AgCuSn (I4/mmm), (100) surface, 8.2 Å film | PET-OMat-S (machine-learned potential) | surface energy: 0.71 J/m^2
Sn$_3$Ge$_5$S$_3$Se$_5$ (Pm) | rev-vdW-DF2 | effective mass of electrons: 0.33 m0
Y$_2$O$_3$ (R$\bar{3}$c), (0001) facet, 7.5-Å-thick slab | DFT-PBEsol | surface energy: 1.49 J/m^2; vs measured: Y2O3 (cubic, Ia-3): mean surface energy 1.66 J/m² (surface enthalpy)
WMoIrCu$_5$ (Amm2) | PET-OMat-S (machine-learned potential) | frequency of the highest optical mode at Γ in the computed cell: 230.4 cm-1
ZrWC$_2$, thin (11$\bar{2}$0)-oriented layer, slab thickness of about 9 Å, indexed in the ordered cell, W atoms nearest the surface replaced with Nb | DFT-PBEsol | theoretical bandgap: 0.00 eV
alpha-quartz SiO$_2$, neutral lithium interstitial, O-rich environment, 27 atoms per supercell | PBE+D3(BJ) (remark: doubtful: it includes the strain energy of another functional's geometry) | E$_f$: 1.33 eV
Ta3NbC4 (P-6m2), neutral Ta vacancy (site 2 of 2), 32-atom cell | MS2 (remark: doubtful) | D(E) averaged from about 0.4 eV below to about 0.4 eV above E$_F$: 0.292 states/eV per atom
Mg$_2$ZnS$_3$ (P$\bar{3}$m1), (11$\bar{2}$0) facet, 5.4-Å-thick slab | DFT-PBEsol | average nearest-neighbor distance: 2.466 Å | film thickness t from the outermost nuclear positions: 3.754 Å | minimum interatomic distance: 2.423 Å
PbSiGe$_2$ (Pmn2$_1$) | DFT-PBEsol | mean atomic volume: 25.8 Å3/atom
WMoS4 (P-6m2), neutral Mo interstitial, 24-atom cell | PBE+D3(BJ) (remark: doubtful: the moment doesn't fit the electron count, so bands are partly filled on this k-mesh) | net spin magnetisation per cell: 0.515 μ_B | maximum site-projected spin moment: 0.186 μ_B
AlB$_6$N$_7$ (R3), carbon dopant on a nitrogen site (site 2 of 3), site fraction 1/28 | rVV10 | net spin magnetisation per cell: 1 μ_B | maximum site-projected spin moment: 0.243 μ_B
HfTiCSi (Pmn2$_1$) | SevenNet-0 (machine-learned potential) (remark: doubtful: it relaxed to a cell whose proportions differ from the given one's by over 8%) | lowest q = 0 optical phonon frequency ν$_{opt}$ (minus sign if imaginary): 80.62 cm-1
CuCdAsBr, neutral copper-site vacancy in a sheet, 36-atom host supercell, chemical potentials taken from the elemental phases | PET-MAD-S 1.6 (machine-learned potential) | E$_f$: 0.86 eV
AlCl3 (C2/m), isolated sheet, 1 monolayer | HSE06@PBE | CBM depth below vacuum: 1.87 eV
ScAl (R$\bar{3}$m), cadmium dopant on an aluminum site, doped at 1 in 16, biaxially strained by +4.5% in the (111) plane | DFT (LDA) (remark: doubtful: it includes the strain energy of another functional's geometry) | energy of substitution: 0.08 eV
MnNbO$_4$ (I$\bar{4}$m2) | DFT-PBE | ΔH$_f$: -2.21 eV atom⁻¹
ZrTiN$_2$ (P4/mmm) | DFT-r2SCAN | D(E) averaged from about 0.4 eV below to about 0.4 eV above E$_F$: 0.417 states/eV per atom
CoPtNi$_2$Si$_4$ (P2$_1$/m) | DFT-PBEsol | ΔH$_f$: -0.64 eV atom⁻¹
Mg4Cd3O7 (C2/m) | r²SCAN+rVV10 | mean atomic volume: 11.0 Å3/atom
MoGeSi (C2/m), (110) facet, 6.0-Å-thick slab | DFT-r2SCAN | D(E) averaged from about 0.2 eV below to about 0.2 eV above E$_F$: 0.609 states/eV per atom
Pb$_2$ZrTiO$_6$ (P4mm), vanadium dopant on a titanium site, site fraction 1/4 | DFT-PBEsol | net spin magnetisation per cell: 1 μ_B | maximum site-projected spin moment: 0.608 μ_B
Fe$_2$SnGe (P$\bar{6}$m2), gallium dopant on a tin site (site 3 of 3), dopant: Ga, 11.1% | DFT-PBEsol | D(E) averaged from about 0.4 eV below to about 0.4 eV above E$_F$: 0.780 states/eV per atom | DOS spin polarization near E$_F$: -43.92 % | net spin magnetisation per cell: 26.92 μ_B | maximum site-projected spin moment: 1.603 μ_B
Al$_8$Se$_7$S (Cm) | DFT-HSE06 | theoretical largest energy gap near the Fermi level: 1.892 eV | theoretical energy gap between occupied and unoccupied states: 1.892 eV
TiSiO$_4$ (Cmmm) | DFT-PBEsol (remark: doubtful) | mean high-frequency relative permittivity: 5.739 | n$_∞$ (orientational average): 2.396